{"formula": "TaNbNi4Cu2", "sg": "Pmm2", "xc": "DFT-PBEsol", "volume [Å³/atom]": 12}
{"formula": "CuAu3Ag3", "sg": "Imm2", "xc": "PET-OMat-S (machine-learned potential)", "remark": "doubtful: the cell and its end members may not have kept one structure", "energy of mixing from Ag6Cu and Au6Cu in the Immm structure [meV/atom]": -50.02}
{"formula": "FeBa3O4", "sg": "R-3c", "case": "Cu-on-Fe substitution, 1 in 4", "xc": "DFT (r2SCAN)", "lattice constant a [Å]": 7.871, "lattice constant c [Å]": 16.75, "mean distance from the doped site to its 3 nearest neighbours [Å]": 1.867, "change in volume per atom [%]": -0.475}
{"formula": "Mo8SrC9", "sg": "Cc", "case": "middle pair", "xc": "hybrid DFT (HSE06)", "remark": "doubtful: it includes the strain energy of another functional's geometry", "interaction energy of the pair (negative for attraction) [eV]": -0.665}